Within LDA, TiGeSi (F222) (remark: doubtful: it includes the strain energy of another functional's geometry) is found to have a formation energy per atom of -0.53 eV atom⁻¹.

NbWS3Te (P3m1) was studied in LDA (remark: doubtful), where its average DOS within approximately ±0.4 eV of the Fermi level equals 0.487 states/eV per atom.